DFT results

rev-vdW-DF2 predicts that Mg(OH)<sub>2</sub>·H<sub>2</sub>O (space group C2, no. 5) has a volumetric mass density of 1.94 g/cc and an energy above the convex hull of competing phases of 44 meV/atom.

HSEsol predicts that Sr<sub>3</sub>BiO<sub>3</sub>Br<sub>3</sub> (space group Pmm2, no. 25) has a formation energy of -2.15 eV atom⁻¹.

DFT-PBE predicts that RbGd3Cu2O6 (space group R-3m) has a volumetric mass density of 6.37 g/cc, an energy above the convex hull of competing phases of 48 meV/atom and a crystal binding energy relative to isolated atoms of 5.55 eV atom⁻¹.

DFT (r2SCAN) gives KNaCrO<sub>4</sub> (space group P3m1, no. 156) a theoretical E<sub>g</sub> (direct) of 3.32 eV.

DFT (r2SCAN) predicts that Cs<sub>2</sub>SrPbI<sub>6</sub> (space group P4/mmm, no. 123) has an electronic contribution to the dielectric constant from r2SCAN of 3.95.

DFT (r2SCAN) predicts that ThRhGe (space group P-6m2, no. 187) has an atomic volume of 21.1 Å^3/atom.

r2SCAN+U predicts that KFeO2 (space group Pnma) has a total magnetic moment per atom of 0.00 Bohr magnetons per atom.

hybrid DFT (HSE06) gives Li2ZnB2O5 (space group P21) an atomic volume of 8.0 Å^3/atom.